Simulation summary

When Ga-P bond oxidation in an aqueous medium with Cl2 as the oxidizing agent (GaP represented by a Ga(OH)2(H2O)-PH2 cluster) (3 additional explicit water molecules, 1 M etchant, stepwise oxidation) is calculated with ωB97M-V/C-PCM//B3LYP-D4 (remark: this method missed its lab check; the change with temperature is unreliable; rough, as its top isn't a saddle; the metal has fewer neighbors than in many solids, so may react far more easily than its film; the metal may hold too few waters; ωB97M-V's barriers on metals are below measured ones), the log10 k (Eyring, per bond, k in s⁻¹, 80 °C, 1 M etchant) is 11.1.

We ran r²SCAN+rVV10 on gallium-doped ZrO2, monoclinic P21/c polymorph, 6.25% cation-site substitution, 1.56% of O sites vacant as compensation (in-plane cell vectors of the polar phase's (111) plane scaled by +2% biaxial strain, own orientation of lowest energy, one special quasi-random Zr30Ga2O63 cell) and found that its average Bader charge of Ga is 1.99 e, its average Bader charge of Zr is 2.68 e and its average Bader charge of O is -1.34 e.

When the gas-phase ion-pair formation e⁻ + As(OMe)2 → As(OMe)⁻ + OCH3⁺ (rearranged) + e⁻ is calculated with r²SCAN-D4//ωB97X-D3(BJ) (remark: not checked against measurements), the reaction threshold energy from thermochemistry at 0 K is 9.46 eV.

We ran PBEsol ΔSCF on r²SCAN+rVV10 geometries on a C atom (in C2H3O; bonded to 3 H and C) of reacted acetic acid (split into C2H3O (on Al and Ni) and OH (on Al and Ni)) on clean NiAl(110) (coverage 1.08 × 10¹⁴ cm⁻²) (remark: its lab check passed, but had no case like this; other products may be lower) and found that its C 1s core-electron binding energy (CEBE) from E_F on a scale anchored to one measured line is 284.83 eV.